Simulation summary

| Formula | Symmetry | System | Theory | Remark | Result |
|---|---|---|---|---|---|
| alpha-Ga2O3 | R-3c | B on Ga's site | r2SCAN | - | unpaired electrons (charge +4) 0.0; unpaired electrons (charge +3) 1; unpaired electrons (charge +2) 0.0; unpaired electrons (charge +1) 1; unpaired electrons (charge 0) 0.0 |
| amorphous SiO2 with 4.1 OH per nm², carrying the product of O-H* + Mo(PhEt)2 → O-Mo(PhEt)(PhEt·H)* | - | reaction Mo(PhEt)(PhEt·H)* + H2 → MoH(PhEt)(PhEt·H)* + H* (with that H on an atom that held the fragment), 1.45 nm² cell, gas at 10 Pa | transition-state theory on optB88-vdW//r2SCAN+rVV10 | not checked against measurements; a by-product's leaving isn't counted; a lower path may exist; a product has no bond to the surface, and might desorb; a structure isn't fully relaxed; one patch of a glass that a learned potential made; other bonds change too; the precursor's own reaction is doubtful; the product can fall back, so it assumes a further step that takes 1 s; the saddle covers only part of the step; the slab has a lower form | log10 of the net rate per site in s⁻¹, ignoring competing reactions (150 °C) -12.1; log10 of the net rate per site in s⁻¹, ignoring competing reactions (250 °C) -11.8; log10 of the net rate per site in s⁻¹, ignoring competing reactions (350 °C) -11.6; log10 of the net rate per site in s⁻¹, ignoring competing reactions (450 °C) -11.5 |
| gas-phase ion-pair formation e⁻ + HfCpH2 → HfH2⁺ + Cp⁻ + e⁻ | - | - | PBE0-D3(BJ)//ωB97X-D3(BJ) | not checked against measurements | thermochemical threshold energy at 0 K 10.05 eV |
| SiO₂ on Si₀.₇₅Ge₀.₂₅(001) pseudomorphic to Si | - | O atom (bonded to 2 Si at 1.65 to 1.66 Å with an angle of 148°; 3.7 Å from the defect's centre; 0.2 Å into the Si0.75Ge0.25 from the interface) at interstitial H (charge -1; 3.4 Å into the Si0.75Ge0.25 from the interface) in a stack | HSE06 ΔSCF | atoms' shifts narrowly missed their lab check; one small model of the interface; the alloy is an ordered stand-in; includes this model's interface dipole | core-level O 1s binding-energy shift (relative to the mean line inside the amorphous SiO2 without the defect) -1.57 eV |
| polar o-phase (Pca21) Hf₀.₅Zr₀.₅O₂ (111) film with 6 layers of metal ions and vacuum on both sides | - | polar axis along c, alternating Hf and Zr planes, 1 OH⁻ adsorbed on the positive surface and 1 H⁺ on the negative surface per 45 Å² cell | one-shot HSE06 on r2SCAN+rVV10 orbitals and geometries | not checked against measurements; sensitive to the arrangement of H | change in ionisation energy from the bare film (from the bulk band edge, mean of both faces) -0.59 eV |
| the aqueous cleavage of the Si-H bond of Si(BH3⁻)(SiH3)(OH)-H (a cluster model of silicon with boron) by HF | - | 3 further explicit waters, etchant at 1 mol/L, an alternative to the lowest path found, dissociative path | PBE0-D3(BJ)/SMD//B3LYP-D4 | this method missed its lab check; rough, as a constrained structure stands in for a saddle | Gibbs energy barrier at 25 °C (largest rise from the reactants or any minimum reached first) 109.6 kJ/mol |
| polar Pca2₁ phase of HfO₂ with 12.5 cat.% Al and compensating vacancies on 3.12% of O sites | - | (001) film, 0% biaxial strain, one Hf₂₈Al₄O₆₂ SQS | r2SCAN+rVV10 | not checked against measurements; a more distorted form of the stress-free polar phase is lower | mean static permittivity (at fixed strain) 23.4; static permittivity normal to the film (at fixed strain) 27.7; mean optical permittivity 4.50; static permittivity along the long axis a (at fixed strain) 18.6; static permittivity along b (at fixed strain) 23.9; static permittivity along the polar axis c (at fixed strain) 27.7 |
| diplatinum silicide | I4/mmm | Pt excess of 0.2 at.% | r2SCAN + dilute-defect thermodynamics | this method missed its lab check on diffusion in compounds; a lower path may exist | effective activation energy at 300 °C of diffusion by the Si vacancy, formation plus migration (along c) 3.95 eV; effective activation energy at 300 °C of diffusion by the Pt antisite-vacancy pair, formation plus migration (along c) 3.95 eV; effective activation energy at 300 °C of diffusion by the Si antisite-vacancy pair, formation plus migration (along c) 7.08 eV; effective activation energy at 300 °C of diffusion by the divacancy, formation plus migration (along c) 3.13 eV; effective activation energy at 300 °C of diffusion by the Si interstitial, formation plus migration (along c) 5.77 eV |
| gas-phase dissociative ionization e⁻ + Si(OMe)3(OCH2CF3) → Si(OMe)3⁺ + OCH2CF3 + 2 e⁻ | - | - | ωB97M-V//ωB97X-D3(BJ) | not checked against measurements | thermochemical threshold energy at 0 K 11.43 eV |
| gallium arsenide | - | H interstitial, charge 0, spin 1/2, about C3v symmetry, nucleus: H with 1 Ga at 1.68 Å and 1 As at 1.71 Å, part of the defect, 1.71 Å from the atom with the most spin | DD-PBE0 on HSE06 geometries | this charge is never the stable one | isotropic ¹H hyperfine coupling a 18.9 MHz; axial ¹H hyperfine coupling b (A∥ = a + 2b) 14.9 MHz; net spin on the atom (in its Voronoi cell) 0.134 electrons |
| splitting of chemisorbed SiBrCl₂ into adsorbed SiCl₂ and a bromine adatom on Si-terminated Mo₅Si₃(110) | - | - | RPBE//rev-vdW-DF2 | not checked against measurements | reaction energy (each species adsorbed separately) -0.96 eV |
| Al₂Y | Fd3̄m | interstitial Al | LAK + defect scattering theory | not checked against measurements; a host atom left its site as it relaxed | residual resistivity in the dilute limit 34.9 μΩ cm per at.% |